Calculated properties

Q: What does DFT-r2SCAN give for a neutral v$_{Mo}$ center in CaMo$_2$O$_4$ (Cmcm) (cell size N$_{atoms}$ = 42)?
A: The mean outward relaxation of the nearest neighbours around the defect is 0.136 angstrom and the largest host-atom relaxation distance is 0.700 angstrom.

Q: What does DFT-PBEsol give for NiMn (P2/m) (remark: doubtful)?
A: The DOS near E$_F$ (about ±0.4 eV) is 1.275 states/eV per atom, the DOS spin polarization near E$_F$ is 2.00 % and the largest atomic spin magnetic moment is 2.305 μB.

Q: What does DFT-r2SCAN give for LaGd2Al3F18 (Immm) (remark: doubtful)?
A: The hole eff. mass (directional harmonic avg.) is 4.907 mₑ.

Q: What does HISS give for Ca$_2$Al$_3$Ga$_5$ (C222)?
A: The computed band gap is 0.00 eV.